Compound	Symmetry	Theory	Remark	Energy of mixing from Li2Se and Na2Se in the Fm-3m structure [meV/atom]
NaLi7Se4	P-43m	DFT-HSE06	doubtful: it includes the strain energy of another functional's geometry	26.26
Na7LiSe4	P-43m	DFT-HSE06	doubtful: it includes the strain energy of another functional's geometry	20.45